Simulation summary

When the reaction NbCp(CO)3* → NbCp(CO)2* + CO* on Si-terminated NbSi2(10-12) is calculated with rev-vdW-DF2 (remark: the barrier may be too low, as DFT didn't follow the whole path; the barrier may be far too high, as the path may not begin at the reactant's lowest pose; an earlier saddle may be higher), the Nb-O distance in the transition state (breaking bond) is 3.18 Å, the magnitude of the transition state's imaginary frequency (rigid slab) is 68 cm-1, the net Bader charge on the adsorbate in the transition state is -0.88 e and the zero-point correction to the forward barrier is -0.05 eV.